Simulation summary

formula & symmetry & system & method & ρλ along the c-axis [10⁻¹⁶ Ω m²] \\
\hline
rhombohedral Sr2AuAl & No. 160 & on the lattice of Sr2PdAl & r²SCAN & 36.08 \\
tetragonal ordered CuGa0.5In1.5 & No. 115 & - & r²SCAN & 9.916 \\